Computed values

crystal & space group & system & method & remark & result \\
\hline
Sb$_{3}$GaSe$_{3}$STe$_{2}$ & #8 & - & r2SCAN+D3(BJ) & - & m$_{h}$* (harmonic average over directions) 0.411 m_0; Voigt–Reuss–Hill shear modulus 15.79 GPa; Hill Young's modulus E$_{H}$ 39.57 GPa; frequency of the highest optical mode at Γ in the computed cell 253.5 cm^-1; energy of mixing ΔE$_{mix}$ (reference states: Sb$_{3}$GaSe$_{4}$Te$_{2}$ and Sb$_{3}$GaS$_{4}$Te$_{2}$, both in space group Cm) -6.964 meV per atom; Hill-averaged Poisson ratio 0.253 \\
TiSi$_{3}$C$_{4}$ & #8 & - & r2SCAN meta-GGA & - & m$_{h}$* (harmonic average over directions) 0.932 m_0 \\
ordered Sc$_{0.5}$In$_{0.5}$N & #25 & - & DFT-LDA & doubtful & m$_{h}$* (harmonic average over directions) 0.763 m_0 \\
RbO & #71 & using the CsO cell parameters & DFT-LDA & - & m$_{h}$* (harmonic average over directions) 3.148 m_0 \\